Q: What does RPBE give for C54 TiSi2 with Mn substituted on Si sites at the (131) twin boundary (one impurity atom per 0.73 nm², a being the shortest cell edge and c the longest) (remark: not checked against measurements)?
A: The Rice-Wang change in work of separation per solute atom, solute at its most stable site on either fracture surface (negative if embrittling) is -0.18 eV.

Q: What does PBEsol give for Bi at the Cu/rock-salt TaN coincidence interface (Cu(111) ∥ TaN(111), Ta-terminated) (1 solute per 0.72 nm², 13:9 surface unit cell match, twist angle 13.9°, TaN strain -2.3% and -2.3%) (remark: the same calculation in r2SCAN missed its lab check; an idealized interface, with no sites tried inside the TaN; the partner has distorted; the conductor would break within itself first)?
A: The Rice-Wang change in work of separation per solute atom, solute on the TaN fracture surface (negative if embrittling) is -3.38 eV.

Task: estimate the r2SCAN result for B at the coincidence interface of Cu(111) with O-terminated α-quartz SiO2(0001) (one solute atom per 0.66 nm², matched at 4:1 surface cells, rotated by 0°, SiO2 strained by 2.8% and 2.8%) (remark: this method missed its lab check; an idealized interface, with no sites tried inside the SiO2; the fracture surfaces are metastable; the conductor would break within itself first; the bare oxygen-rich face may have a lower form).
Answer: free-surface minus interface segregation energy per solute atom (Rice-Wang, negative = embrittling), with the solute on the Cu fracture surface 1.93 eV and ΔW_sep (solute on the Cu fracture surface) 0.47 J/m2

Task: estimate the PBEsol result for Zr at the symmetric [1-100] tilt grain boundary with (11-21) boundary plane in hcp Ru (1 solute atom per 0.84 nm²) (remark: only its sign in r2SCAN was checked against measurements).
Answer: Rice-Wang strengthening energy per solute atom (positive = strengthening, negative = embrittling), solute left at its as-cleaved site -1.06 eV

Task: estimate the RPBE result for B at the Ru(0001)/TiN(001) coincidence interface (1 solute per 1.01 nm², 16:11 surface unit cell match, twist angle 4.3°, TiN strain 3.1% and -0.2%) (remark: the same calculation in r2SCAN missed its lab check; an idealized interface, with no sites tried inside the TiN).
Answer: Rice-Wang change in work of separation per solute atom, solute on the TiN fracture surface (negative if embrittling) 2.17 eV

Task: estimate the RPBE result for B in place of Si at the coincident-lattice interface between the Si-terminated (111) face of CoSi2 and the (110) face of bcc Ta (1.22 nm² of interface per solute atom, supercell with 5:8 surface cells, rotation angle 24.7°, in-plane strains in Ta of 0.5% and -1.5%) (remark: the same calculation in r2SCAN missed its lab check; an idealized interface, with no sites tried inside the Ta; the conductor would break within itself first).
Answer: free-surface minus interface segregation energy per solute atom (Rice-Wang, negative = embrittling), with the solute on the Ta fracture surface 0.60 eV

Task: estimate the r2SCAN result for S_Ti at the coincidence-site interface between C54 TiSi2(001) and wz-AlN(000-1) terminated by N (1 solute per 0.79 nm², 4:9 surface-cell coincidence, twist 0.1°, AlN strain 2.5% and 1.9%, axes set so that a < b < c) (remark: this method missed its lab check; an idealized interface, with no sites tried inside the AlN; may depend strongly on the coverage; the conductor would break within itself first; the fracture surfaces are metastable).
Answer: Rice-Wang change in work of separation per solute atom, solute on the TiSi2 fracture surface (negative if embrittling) -3.07 eV and W_sep(segregated) − W_sep(clean) per unit area, solute on the TiSi2 fracture surface -0.63 J/m2

Task: estimate the RPBE result for Co at the Mo(110)/TiN(001) coincidence interface (1 solute per 0.84 nm², 12:10 surface unit cell match, twist angle 26.2°, TiN strain -1.9% and -4.1%) (remark: the same calculation in r2SCAN missed its lab check; an idealized interface, with no sites tried inside the TiN; the fracture surfaces are metastable).
Answer: Rice-Wang change in work of separation per solute atom, solute on the TiN fracture surface (negative if embrittling) 3.46 eV